We ran DFT-r2SCAN on Sc₂Co₃Si₅ [C2/c] (remark: the magnetic order is undecided) and found that its net spin moment is 0.00 Bohr magnetons per atom.
We ran DFT-r2SCAN on Ba3Tm4O9 [R32] and found that its bulk modulus K is 118 GPa.
We ran DFT-r2SCAN on Ag8Zn2Ga [C2/m] and found that its E_form is -0.01 eV/atom.
When WB (I41/amd) is measured, the density is 15.74 g/cm³ (δ, tetragonal, theoretical (X-ray) density) and the cohesive energy is 7.73 eV per atom (tetragonal, atomization energy from thermochemical data at 298 K). We ran DFT-r2SCAN on α-WB and found that its volumetric mass density is 15.63 g cm⁻³, its energy above the convex hull of competing phases is -62 meV per atom, its cohesive energy (E_coh) is 7.46 eV/atom and its total DOS at the Fermi energy is 0.28 per eV per atom.
When Li₂CoO₂F(0001) [P3̄m1] (non-spin-polarized) is calculated with r2SCAN+U, the E_surf is 1.25 J/m2.
We ran DFT-r2SCAN on Sc₃MgC₄(100) [Immm] and found that its workfunction is 3.01 eV.
We ran Boltzmann equation in PET-MAD, on a structure that the potential relaxed and DFT didn't on β′-MoO₃ [P2₁/c] (temperature: 300) and found that its Tr(κ_L)/3 at 300 K (BTE, ML interatomic potential) is 4.86 W m⁻¹ K⁻¹, its lattice contribution to the thermal conductivity at 300 K, maximum over all directions (Boltzmann transport, machine-learnt potential) is 5.42 W m⁻¹ K⁻¹, its lattice thermal conductivity along the least conductive direction at 300 K (BTE, machine-learned potential) is 4.33 W m⁻¹ K⁻¹, its max-to-min anisotropy ratio of the phonon thermal conductivity at 300 K from BTE calculations with a machine-learned force field is 1.25, its average isotopically pure lattice thermal conductivity at 300 K (BTE, machine-learning potential) is 4.89 W m⁻¹ K⁻¹ and its mode-averaged relative phonon linewidth ⟨Γ/ω⟩ (MLFF + BTE, 300 K) is 1.84 %.
When ZrCoH₃ [Cmcm] is calculated with DFT-r2SCAN, the shear elastic modulus is 84 GPa and the Young's modulus is 212 GPa.